First-principles data

K₂SrSnS₄ in I4̄2m, No. 121, (001)-plane biaxial strain: -4.5% / SevenNet-0+D3(BJ) (machine-learned potential) / strain energy 17.74 meV per atom / ⟨σ_∥⟩ (tension positive) -2.656 GPa
zinc-blende ZnSe in F-43m, +3% uniaxial strain along [001] / PET-OMat-S (machine-learned potential) / strain energy 3.440 meV per atom / uniaxial normal stress (compression negative) 1.564 GPa
VPd₃ in Pm3̄m, No. 221, uniaxial strain ε = +0.75% along [111] / PET-OMat-S (machine-learned potential) (remark: not the ground state) / strain energy 0.711 meV per atom / uniaxial normal stress (compression negative) 2.027 GPa
ScIn2N3 in P-3m1, -1.5% biaxial strain in the (0001) plane / r²SCAN / strain energy 8.280 meV per atom / ⟨σ_∥⟩ (tension positive) -7.000 GPa
ScGaAlN₃ in P3m1, No. 156, uniaxial strain ε = +0.5% along [11̄00] / PET-OMat-S (machine-learned potential) / strain energy 0.271 meV per atom / uniaxial normal stress (compression negative) 1.688 GPa
CdAl₄As₄S in R3m, No. 160, (101̄0)-plane biaxial strain: +1% / r²SCAN / strain energy 2.073 meV per atom / ⟨σ_∥⟩ (tension positive) 1.413 GPa
B₄AlSb₃As₂ in Imm2, No. 44, +2.25% uniaxial deformation along [001], cell otherwise fixed / PET-MAD-S 1.6 (machine-learned potential) / strain energy 4.648 meV per atom / uniaxial normal stress (compression negative) 3.665 GPa
CuF₃ in P6₃22, No. 182, (101̄0)-plane biaxial strain: -1% / BLYP+D3(BJ) / strain energy 0.861 meV per atom / ⟨σ_∥⟩ (tension positive) -1.240 GPa